## Ru(0001) (clean surface), trichloro(cyclopentadienyl)hafnium adsorbed on a full inhibitor layer of acetylacetone (enol) (bound by Hacac → C5H7O2* + ½ H2; 2.5 per nm²), less one molecule per cell,, 1.57 nm² cell, gas at 10 Pa
transition-state theory on optB88-vdW//r2SCAN+rVV10 results
remark: not checked against measurements; with estimated vibrations
log10 of the fractional coverage of physisorbed or chemisorbed intact molecules in equilibrium with the gas at 250 °C, not counting reactions: -3.5

## methylated amorphous SiO2 (a model of SiOCH), with 2.8 Si-CH3 and 1.4 OH per nm², bis(cyclopentadienyl)dimethylhafnium adsorbed, 1.45 nm² cell, gas at 10 Pa
transition-state theory on ωB97M-V//r2SCAN+rVV10 results
remark: not checked against measurements; one patch of a glass that a learned potential made; the slab may have a lower form
log10 of the fractional coverage of physisorbed or chemisorbed intact molecules in equilibrium with the gas at 250 °C, not counting reactions: -7.1

## amorphous Si3N4 with 4.3 NH2 and 4.3 NH per nm², C6H6 adsorbed, 1.16 nm² cell, gas at 10 Pa
transition-state theory on ωB97M-V//r2SCAN+rVV10 results
remark: not checked against measurements; one patch of a glass that a learned potential made; the slab has a lower form
log10 of the fractional coverage of physisorbed or chemisorbed intact molecules in equilibrium with the gas at 250 °C, not counting reactions: -5.9

## Cu(111) (clean surface), tetrakis(dimethylamido)hafnium adsorbed on a full inhibitor layer of hexafluoroacetylacetone (enol) (bound by Hhfac → C5HO2F6* + ½ H2; 2.7 per nm²), less one molecule per cell,, 1.48 nm² cell, gas at 10 Pa
transition-state theory on rev-vdW-DF2//r2SCAN+rVV10 results
remark: not checked against measurements; the inhibitors move aside, over an unknown barrier; with estimated vibrations
log10 of the fractional coverage of physisorbed or chemisorbed intact molecules in equilibrium with the gas at 250 °C, not counting reactions: -7.8

## W(110) (clean surface), (diisopropylamino)silane adsorbed on a full inhibitor layer of aniline (bound by aniline → C6H6N* + ½ H2; 2.0 per nm²), 1.48 nm² cell, gas at 10 Pa
transition-state theory on optB88-vdW//r2SCAN+rVV10 results
remark: not checked against measurements; with estimated vibrations
log10 of the fractional coverage of physisorbed or chemisorbed intact molecules in equilibrium with the gas at 250 °C, not counting reactions: 0.0

## amorphous Al₂O₃ with 7.2×10¹⁴ OH/cm², MoO2Br2 adsorbed, 1.11 nm² cell, gas at 10 Pa
transition-state theory on ωB97M-V//r2SCAN+rVV10 results
remark: not checked against measurements; includes a surface proton's move; one patch of a glass that a learned potential made; the slab has a lower form
log10 of the fractional coverage of physisorbed or chemisorbed intact molecules in equilibrium with the gas at 250 °C, not counting reactions: 0.0